First-principles data

## 4H-silicon carbide, pair made of a carbon-on-silicon antisite and a missing silicon atom, hk configuration on the Si sublattice, M = 0 μB (q = 0) and 1 μB (q = -1), metastable geometry in the -1 charge state
DD-r²SCAN results
remark: the spin is unsure; may be a broken-symmetry spin state; such values missed their lab check
emission width at 0 K (electron capture at charge 0): 0.32 eV
emission width at 0 K (hole capture at charge -1): 0.38 eV

## non-crystalline Ga-Zn oxide of metal composition Ga:Zn = 1:1, O atom (bonded to 2 Ga and 1 Zn; 2.68 Å from the defect) at an O vacancy (charge 0; the missing O was bonded to 3 Ga; nearest metals Ga at 1.5 Å, Ga at 1.9 Å, Ga at 2.1 Å, Zn at 3.2 Å and Zn at 3.6 Å)
HSE06 on r²SCAN geometries results
remark: such values missed their lab check; a learned potential made the glass; includes a lasting rearrangement of the glass
quadrupole coupling C_Q of ¹⁷O: 6.27 MHz

## β-Si3N4(0001) surface with 6.0 NH2/nm² and 6.0 NH/nm², reaction N-GaEt2* + NH3 + NH3 → N-GaEt(NH2)* + C2H6 + NH3 (co-reactant's ligand exchange; following N-H* + GaEt3 → N-GaEt2* + C2H6; the grafted Ga is bonded to one N and one NH2 of the surface), slab area 1.50 nm² per cell
HSE06-D3(BJ)//r²SCAN+rVV10 results
remark: r2SCAN+rVV10 missed its lab check on barriers
activation barrier (from the adsorbed state): 1.81 eV
transition-state energy (relative to the separated reactants): 1.00 eV
reverse barrier (from the adsorbed products): 1.85 eV

## non-crystalline In-Ga oxide of metal composition In:Ga = 1:2, Ga atom (bonded to 4 O; to 5 O without the defect; 2.25 Å from the defect) at an O vacancy (charge +2; the missing O was bonded to 2 In and 2 Ga; nearest metals In at 2.0 Å, Ga at 2.3 Å, Ga at 2.4 Å, In at 2.5 Å and In at 3.5 Å)
HSE06 on r²SCAN geometries results
remark: such values missed their lab check; a learned potential made the glass
quadrupole coupling C_Q of ⁷¹Ga: -24.1 MHz